When F on O's site in amorphous InGaZnO4 (cooled at 270 K/ps) (at an O site originally bonded to Ga at 1.80 Å, In at 2.16 Å, In at 2.17 Å, Fermi level at the conduction band minimum, against ½F2 and ½O2) is calculated with HISS (remark: a learned potential made the glass; not checked against measurements; one site in one model), the formation energy of the defect in the +1 charge state is 0.13 eV and the formation energy of the defect in the -1 charge state is 0.14 eV.
We ran rev-vdW-DF2 on surface decomposition of CH₂N* to CH₂* + N* on the Al termination of θ-CuAl₂(001) (remark: not checked against measurements) and found that its reaction energy for separately adsorbed reactants and products is -0.92 eV.
We ran transition-state theory on r²SCAN+rVV10 on the reaction SiMe2Cl2 → SiC2H6* + Cl* + Cl* (in which further bonds part too; SiMe2Cl2 = dichlorodimethylsilane) on bare Ru(0001) (1.01 nm² cell, gas at 10 Pa) (remark: this method missed its lab check on sticking probabilities; other bonds change too; with estimated vibrations) and found that its log10 of the site-normalised net rate (s⁻¹) at 150 °C, parallel reactions not considered is 4.0, its log10 of the site-normalised net rate (s⁻¹) at 250 °C, parallel reactions not considered is 3.3, its log10 of the site-normalised net rate (s⁻¹) at 350 °C, parallel reactions not considered is 2.9 and its log10 of the site-normalised net rate (s⁻¹) at 450 °C, parallel reactions not considered is 2.5.
We ran hybrid DFT (HSE06) on F substituting for C complexed with P substituting for Si in 4H-silicon carbide (4H polytype, charge +1, spin 1/2, on the hexagonal site of Si and the quasi-cubic site of C, about C1 symmetry, nucleus: P with 3 C at 1.84 to 1.87 Å, part of the defect, 3.23 Å from the atom with the most spin) and found that its spin-up minus spin-down electron count in the atom's Voronoi cell is 0.083 electrons, its net s-electron spin within the atom's projector augmented-wave sphere is 0.027 electrons, its site-projected net spin of p character (PAW sphere) is 0.038 electrons and its d-orbital spin population in the atom's PAW sphere is 0.002 electrons.
When dichlorobis(cyclopentadienyl)hafnium adsorbed on amorphous Al2O3 with 7.2 OH per nm² (1.11 nm² cell, gas at 10 Pa) is calculated with transition-state theory on r²SCAN+rVV10 (remark: not checked against measurements; one patch of a glass that a learned potential made; the slab has a lower form), the log10 of the fractional coverage of physisorbed or chemisorbed intact molecules in equilibrium with the gas at 250 °C, not counting reactions is -2.1.
When interstitial W in α-Ga2O3 (R-3c) is calculated with r²SCAN with HSE06 band edges (remark: a lower state may be missing; an unsure finite-size correction), the zero-phonon energy for hole capture at a centre of charge +4 is 2.35 eV, the reorganisation energy λ for hole capture by a centre of charge +4 is 1.21 eV, the avg. phonon energy (h⁺ capture at q = +4) is 62 meV, the classical barrier ΔEb for non-radiative hole capture in the +4 charge state is 0.27 eV and the spectral width of the emission at room temperature (h⁺ capture, initial q = +4) is 0.71 eV.
When the CoSi(100) slab with one Pt atom substituted at the Si site 4.4 Å below its Co/Si-terminated surface is calculated with rev-vdW-DF2, the height of Pt relative to the top atomic plane of the clean surface is -4.35 Å, the off-site displacement of Pt is 0.07 Å, the shortest Pt–Co distance is 2.52 Å, the shortest Pt–Si distance is 2.62 Å, the net Bader charge of Pt is -0.82 e and the maximum displacement of the host atoms is 0.30 Å.
When BuNH2 adsorbed on β-Si3N4(0001) with 6.0 NH2 and 6.0 NH per nm² (coverage 0.67 per nm², intact) is calculated with r²SCAN+rVV10, the surface deformation energy is 0.01 eV, the adsorbate strain energy (distortion/interaction analysis) is 0.02 eV, the E_int between the deformed adsorbate and surface is -0.55 eV and the dispersion component of the adsorption energy from the nonlocal correlation functional is -0.29 eV.
When CaHgPb (P63/mmc) (r2SCAN structure) is calculated with r²SCAN with spin–orbit coupling + Boltzmann transport with a constant mean free path (remark: not checked against measurements), the orbital MR (B ⊥ I, Bλ = 100 T nm, three-axis average) is 1.6 %, the orbital MR (B ⊥ I, Bλ = 1000 T nm, three-axis average) is 52 %, the longitudinal orbital MR (three-axis average, field × mean free path = 100 T nm) is 0.28 % and the longitudinal orbital MR (three-axis average, field × mean free path = 1000 T nm) is 6.7 %.
We ran hybrid DFT (HSE06) on the Σ9 (111)/(-1-15)[1-10] asymmetric tilt grain boundary in diamond-cubic Si (remark: from thin grains and few k-points, so it can be tenths of an eV off) and found that its computed band gap Eg is 1.38 eV, its topmost occupied level with respect to the bulk VBM is -0.10 eV and its lowest empty level relative to the bottom of the bulk conduction band is 0.16 eV.
We ran DD-r²SCAN on Zr substituting for Hf in hafnium oxide (Pca2₁) (most stable configuration of each charge state) (remark: not checked against measurements) and found that its V_rel (q = -1, EF = VBM) is 3.9 Å^3 and its relaxation volume of the defect with charge -1, electron chemical potential at the CBM is 2.0 Å^3.
When gaseous MgO (name: magnesium monoxide) is calculated with ωB97X-D3(BJ), the Mg–O separation is 1.879 Å.
When the gas-phase dissociative electron attachment e⁻ + GeCl(NMe2) → Ge(NMe2)⁻ + Cl is calculated with ωB97M-V//ωB97X-D3(BJ) (remark: not checked against measurements; a ground state's spin is unsure), the thermochemical threshold at 0 K is 3.95 eV.
We ran transition-state theory on r²SCAN+rVV10 (no better than guessing on published processes) on the initial uptake of HfCl4 after the inhibitor trimethylamine (100 Pa; a layer with a one-molecule gap in each cell wherever it stays) on bare W(110) versus amorphous Si₃N₄ with 4.3 NH₂ and 4.3 NH per nm² (P_prec = 10 Pa) (remark: this method missed its lab check on sticking probabilities; first steps on ideal surfaces, not a film's selectivity; one patch of a glass that a learned potential made; the slab has a lower form; this approach missed its lab check on selectivity; uptake on Si3N4 may be too high; uptake on W(110) is rough) and found that its log10[uptake rate on W(110) / uptake rate on Si₃N₄] at 150 °C is 0.0.
When one antimony atom on an unsupported 1T-ZrS₂ monolayer with two sulfur vacancies, one on each side, at the closest possible distance is calculated with RPBE on r²SCAN+rVV10 geometries (remark: the same calculation in r2SCAN+rVV10 missed its lab check; may not be converged; the empty opening is metastable), the E_bind at the most favourable binding site, free-atom reference, positive when bound is 2.88 eV, the ETS − E_free atom for penetration through the sheet is -1.27 eV, the energy at the most stable site relative to an adatom on the pristine sheet is -2.65 eV and the energy of the penetration transition state referenced to the adatom on the pristine sheet is -1.04 eV.
When CH3F adsorbed on α-cristobalite SiO2(101) with 2.4 OSiMe3 and 2.4 OH per nm² (coverage 0.61 per nm², intact) is calculated with rev-vdW-DF2//r²SCAN+rVV10 (remark: not checked against measurements; one of several forms of this termination), the binding energy to the surface (negative if bound) is -0.37 eV.
When a Zr vacancy in monoclinic zirconia (total magnetic moment 0 μB for q = -2 and 1 μB for q = -3, metastable configuration at q = -3) is calculated with HISS (remark: one charge is never the lowest (negative U); a lower electronic state was found; one vibration describes it poorly; such values missed their lab check), the Huang–Rhys factor in charge state -2, starting from the geometry of charge state -3 is 49, the effective phonon energy ħΩ in charge state -2, along the -2/-3 configuration coordinate is 80 meV and the effective phonon energy ħΩ in charge state -3, along the -2/-3 configuration coordinate is 38 meV.
When W at the Σ7 (321)/[1̄11] symmetric tilt GB in bcc Mo (solute coverage of one atom per 0.93 nm²) is calculated with DFT-PBEsol (remark: the same calculation in r2SCAN missed its lab check), the min E_seg vs. substitutional solute in bulk Mo (E_seg < 0: segregation favored) is 0.03 eV.
We ran TASK on r²SCAN geometries on 3C-SiC (F-43m) with Bi on 0.926% of the C sites (4.5×10²⁰ cm⁻³) (periodic array of neutral dopants, at the undoped r2SCAN lattice, no spin-orbit coupling) (remark: not checked against measurements) and found that its Fermi energy measured from the bottom of the conduction band for rigid filling of the undoped host bands with as many electrons is 0.324 eV and its g(EF) of the undoped host in the rigid-band model at equal electron concentration is 2.2e+21 per eV per cm³.
We ran r²SCAN+rVV10 on atomic F adsorbed on a free monolayer of h-BN (coverage 0.74 per nm²) (remark: the gap nearly closes, so it's sensitive to the cell and method) and found that its shortest F-B bond length between adsorbate and surface is 1.42 Å.
We ran ωB97M-V/C-PCM//B3LYP-D4 with no outer waters on the aqueous complexation of [Hg(NH₃)(H₂O)₅]²⁺ by NH₃ yielding [Hg(NH₃)₂(H₂O)₃]²⁺ + 2 H₂O (remark: the same calculation in ωB97M-V/SMD missed its lab check) and found that its decadic logarithm of the complexation constant at 25 °C is 11.0.
When a C atom (bonded to 3 H and N; one of 4 alike) of intact adsorbed SiMe2(NMe2)2 on bare NiAl(110) (coverage 1.08 per nm²) is calculated with PBEsol ΔSCF on r²SCAN+rVV10 geometries (remark: not checked against measurements; the hole is probably overscreened in this small cell), the C 1s XPS chemical shift vs. C bonded to 3 H and N in BDMADMS vapor with the adsorbate-free surface's work function added is -0.13 eV.
When the reaction MoCp2* → Mo(Cp)* + (Cp)* on Si-terminated tetragonal MoSi2(112) is calculated with rev-vdW-DF2 (remark: this method puts whole depositions too far uphill; the surface itself rearranges), the reaction energy for separately adsorbed reactants and products is -1.89 eV.
When one hydrogen atom replacing silicon in the outermost plane of the silicon-terminated (111) face of TiSi₂ in the C54 structure (axes a < b < c, H sits at the side of the vacancy, whose formation is included) is calculated with rev-vdW-DF2 (remark: the clean surface is partly reconstructed), the height of H relative to the top atomic plane of the clean surface is 0.45 Å, the off-site displacement of H is 1.68 Å, the shortest H–Si distance is 1.63 Å, the shortest H–Ti distance is 1.98 Å, the net Bader charge of H is -0.60 e and the maximum displacement of the host atoms is 0.28 Å.